[rev-vdW-DF2 on r2SCAN+rVV10 geometries] single Re atom on suspended 1H-MoS2 monolayer with a 21.8° 5-7 tilt grain boundary having S-S bonds (remark: the same calculation in r2SCAN+rVV10 missed its lab check; a second code binds it more weakly): E_bind at the most favourable binding site, free-atom reference, positive when bound = 8.10 eV
[r2SCAN+rVV10] H adsorbed on clean Si(111)-2×2 (adatom and rest-atom structure), 3.9 atoms/nm², 1.53 nm² surface cell: broken backbonds per supercell = 0.0
[HSE06+D3(BJ)//r2SCAN+rVV10] a 4-atom Sb cluster on α-cristobalite SiO2(101) with 4.9 F per nm², lowest form found, unreacted with the surface (remark: the same calculation in r2SCAN+rVV10 missed its lab check): cluster binding energy per atom vs. separated adatoms on the surface (positive = bound) = 2.18 eV, average energy per atom needed to remove all atoms of the cluster from the surface to vacuum as free atoms = 2.42 eV, energy to split into supported clusters of 2 and 2 atoms = 3.30 eV
[HSE06 on r2SCAN geometries] InN (P63mc, hexagonal), (0001) lamella of four cubic-stacked layers, for the two interfaces together: change in electron potential energy across the fault in the direction of the cation face = -0.455 eV
[DFT (r2SCAN)] InGaZnO4 in a low-density amorphous state at 5.53 g/cm³, H atom (neighbours Zn at 1.68 Å (which has 2 O), Ga at 1.73 Å (3 O); nearest O at 2.58 and 2.59 Å) at an O vacancy holding two H (charge +1; as two H on metals; the missing O was bonded to 1 Ga and 2 Zn; nearest metals Zn at 1.8 Å, Ga at 2.2 Å, Zn at 2.5 Å, Zn at 3.3 Å and Ga at 3.7 Å) (remark: a learned potential made the glass; the structure isn't a minimum in HSE06; this form is never the stable one in HSE06): integrated s spin density within the atom's PAW sphere = 0.066 electrons
[rev-vdW-DF2] Sn in place of one Mo atom 0.6 Å below the Si-terminated Mo3Si(110) surface: height h of Sn above the top atoms of the bare surface = 0.02 angstrom, Sn displacement from the ideal lattice site = 0.61 angstrom, r(Sn–nearest Si) = 2.68 angstrom, r(Sn–nearest Mo) = 2.99 angstrom, atoms-in-molecules (AIM) charge of tin = 0.27 e, maximum host-atom displacement Δr_max = 0.18 angstrom
[RPBE ΔSCF on r2SCAN+rVV10 geometries] clean NiSi(010) (Pnma setting, b the shortest axis), C atom (bonded to H and 2 C, and to Si of the surface; one of 3 alike) of intact adsorbed benzene, surface concentration Γ = 0.89 nm⁻² (remark: not checked against measurements; the thin slab distorts; the surface is metastable, as it has a lower form): core-level C 1s binding-energy shift (relative to C bonded to H and 2 C in gaseous C6H6, after adding the adsorbate-free surface's work function) = -1.15 eV
[HSE06 on r2SCAN geometries] amorphous Ga-Zn oxide (Ga:Zn = 1:1), Ga atom (with a share of the trapped electrons; neighbours O at 1.88, 1.90 and 1.94 Å; nearest metal Ga at 2.41 Å; 4.46 Å from the defect) at interstitial H (charge -1; as a hydroxyl; nearest metals Ga at 2.4 Å, Ga at 2.5 Å, Zn at 2.5 Å, Ga at 2.7 Å and Ga at 2.9 Å) (remark: such values missed their lab check; a learned potential made the glass; metals trap two of the electrons, and in HSE06 such forms are almost never as stable as charge +1; includes a lasting rearrangement of the glass): gallium-71 quadrupolar coupling C_Q = -21.4 MHz, quadrupole asymmetry parameter η = 0.45
[PBE0-D3(BJ)] gaseous AsBr3: As-Br internuclear separation (center-ligand) = 2.331 angstrom, IAO partial charge of the central As atom = 0.61 e, Bader partial charge on the As centre = 1.06 e
[transition-state theory with Eckart tunneling on PBE0-D3(BJ)//ωB97X-D3(BJ)] gas-phase reaction CoCp(CO) + SiH3NHSiH3 → CoH(N(SiH3)2)Cp(CO), second reactant: a molecular model of an imide bridge; surface modeled: silicon nitride (remark: not checked against measurements; needs a change of spin, so may be far slower): log10 of the high-pressure rate constant k_∞ (cm³ molecule⁻¹ s⁻¹) on the singlet potential energy surface at T = 100 °C = -28.2, log10 of the high-pressure rate constant k_∞ (cm³ molecule⁻¹ s⁻¹) on the singlet potential energy surface at T = 200 °C = -25.8, log10 of the high-pressure rate constant k_∞ (cm³ molecule⁻¹ s⁻¹) on the singlet potential energy surface at T = 300 °C = -24.2, log10 of the high-pressure rate constant k_∞ (cm³ molecule⁻¹ s⁻¹) on the singlet potential energy surface at T = 400 °C = -23.0
[CCSD(T)//ωB97X-D3(BJ)] electron-impact ion-pair formation from gas-phase IrF3(OH) yielding IrF3⁺ and OH⁻ (remark: not checked against measurements; includes a large, rough spin-orbit shift; a ground state's spin is unsure): thermodynamic threshold (T = 0 K) = 12.27 eV
[PBE0-D3(BJ)/SMD//B3LYP-D4 with no outer waters] [Zn(H2O)6]²⁺(aq) + CH4N2O(aq) ⇌ [Zn(CH4N2O)(H2O)5]²⁺(aq) + H2O, ligand, in any protonation state: urea (remark: the same calculation in ωB97M-V/SMD missed its lab check; the method's mean absolute error on like measurements is 8.8 log units): log K for binding at 25 °C = 0.5